alpha-AlF3 (01-12), 5-fold coordinated site, reaction Al* + 3 F* + 2 HCl(g) → Al vacancy + AlFCl2(g) + 2 HF(g) at a top Al atom (originally bonded to 5 F), 1.92 nm² slab cell by r2SCAN+rVV10 (remark: this method missed its lab check on which materials etch) -> total reaction energy per atom removed 6.13 eV
NiCl2 (10-14), reaction Ni* + 2 Cl* + CH4(g) → Ni vacancy + NiCl(CH3)(g) + HCl(g) at a top Ni atom (originally bonded to 5 Cl), 1.44 nm² slab cell by RPBE//r2SCAN+rVV10 (remark: r2SCAN+rVV10 missed its lab check on which materials etch; its electronic state is in doubt) -> total reaction energy per atom removed 3.19 eV
HfF4(100), reaction Hf* + 4 F* + SiH4(g) → Hf vacancy + HfHF3(g) + SiH3F(g) at a top Hf atom (originally bonded to 6 F), 1.52 nm² cell by HSE06-D3(BJ)//r2SCAN+rVV10 (remark: r2SCAN+rVV10 missed its lab check on which materials etch) -> total reaction energy per atom removed 4.18 eV
fluorinated α-Al2O3(0001) with 10.2 F/nm², reaction Al* + 3 F* + 3 H2(g) → Al vacancy + AlH3(g) + 3 HF(g) at a top Al atom (originally bonded to 3 F and 3 O), 1.37 nm² supercell with the surface rebuilt by rev-vdW-DF2//r2SCAN+rVV10 (remark: r2SCAN+rVV10 missed its lab check on which materials etch; the starting site has a lower form; the surface has many rebuilt forms, and lower ones may exist) -> total reaction energy per atom removed 9.13 eV
bulk solid phase of MgCl2 [R-3m], etch reaction MgCl2(s) + 2 HI(g) → MgI2(g) + 2 HCl(g) by RPBE//r2SCAN+rVV10 (remark: only r2SCAN+rVV10 has a lab check's verdict) -> total reaction energy per atom removed 1.39 eV
bulk FeCl2 [C2/m], etch reaction FeCl2(s) + 2 Hacac(g) → Fe(acac)2(g) + 2 HCl(g) by HSE06-D3(BJ)//r2SCAN+rVV10 (remark: only r2SCAN+rVV10 has a lab check's verdict) -> total reaction energy per atom removed 1.94 eV
InF3(01-12), reaction In* + 3 F* + 3 C2H6(g) → In vacancy + In(C2H5)3(g) + 3 HF(g) at a top In atom (originally bonded to 6 F), 1.17 nm² cell by ωB97M-V//r2SCAN+rVV10 (remark: r2SCAN+rVV10 missed its lab check on which materials etch) -> total reaction energy per atom removed 7.59 eV
ZnF2 (110), reaction Zn* + 2 F* + 2 C2H6(g) → Zn vacancy + Zn(C2H5)2(g) + 2 HF(g) at a top Zn atom (originally bonded to 5 F), 1.65 nm² slab cell by r2SCAN+rVV10 (remark: this method missed its lab check on which materials etch) -> total reaction energy per atom removed 6.06 eV
pristine MgO(100) surface, reaction Mg* + 2 HCl(g) + PMe3(g) → Mg vacancy holding 2 H + MgCl2(PMe3)(g) at a top Mg atom (originally bonded to 5 O), 1.41 nm² slab cell by r2SCAN+rVV10 (remark: not checked against measurements) -> total reaction energy per atom removed -0.13 eV
β-ZrF4(100), reaction Zr* + 4 F* + 3 Hacac(g) → Zr vacancy + ZrF(acac)3(g) + 3 HF(g) at a top Zr atom (originally bonded to 6 F), 1.54 nm² cell by rev-vdW-DF2//r2SCAN+rVV10 (remark: r2SCAN+rVV10 missed its lab check on which materials etch) -> total reaction energy per atom removed 2.66 eV
bulk solid phase of MgF2 [P42/mnm], etch reaction MgF2(s) + HNMe2(g) → MgF(NMe2)(g) + HF(g) by ωB97M-V//r2SCAN+rVV10 (remark: only r2SCAN+rVV10 has a lab check's verdict) -> total reaction energy per atom removed 5.61 eV
amorphous-phase GaF3, reaction Ga* + 3 F* + 2 HCl(g) → Ga vacancy + GaFCl2(g) + 2 HF(g) at a top Ga atom (originally bonded to 5 F), 1.39 nm² slab cell by HSE06-D3(BJ)//r2SCAN+rVV10 (remark: r2SCAN+rVV10 missed its lab check on which materials etch; one site of one small amorphous model) -> total reaction energy per atom removed 1.86 eV
SnF4(001), reaction Sn* + 4 F* + 2 Hacac(g) → Sn vacancy + SnF2(acac)2(g) + 2 HF(g) at a top Sn atom (originally bonded to 6 F), 1.65 nm² cell by HSE06-D3(BJ)//r2SCAN+rVV10 (remark: r2SCAN+rVV10 missed its lab check on which materials etch) -> total reaction energy per atom removed 3.11 eV
CoCl2 (10-14), reaction Co* + 2 Cl* + PEt3(g) → Co vacancy + CoCl2(PEt3)(g) at a top Co atom (originally bonded to 5 Cl), 1.49 nm² slab cell by r2SCAN+rVV10 (remark: not checked against measurements; another spin state is close in energy) -> total reaction energy per atom removed 1.18 eV
bulk solid phase of LiF [Fm-3m], etch reaction LiF(s) + H(Me2amd)(g) → Li(Me2amd)(g) + HF(g) (Me2amd = N,N'-dimethylacetamidinate) by RPBE//r2SCAN+rVV10 (remark: only r2SCAN+rVV10 has a lab check's verdict) -> total reaction energy per atom removed 2.80 eV
ScF3(100) slab at its fivefold-coordinated site, reaction Sc* + 3 F* + 3 CH4(g) → Sc vacancy + Sc(CH3)3(g) + 3 HF(g) at a top Sc atom (originally bonded to 5 F), 1.62 nm² slab cell by HSE06-D3(BJ)//r2SCAN+rVV10 (remark: r2SCAN+rVV10 missed its lab check on which materials etch; the vacancy's form may be peculiar to r2SCAN+rVV10) -> total reaction energy per atom removed 13.61 eV